Simulation summary

DD-RSH-CAM (Thomas-Fermi range) gives amorphous InGaZnO4 of low density (4.75 g/cm³) (remark: a learned potential made the glass; this method's gaps are too wide, to judge by measurements; larger cells give narrower gaps) a calculated band gap counting localised tail states as part of the bands of 4.91 eV.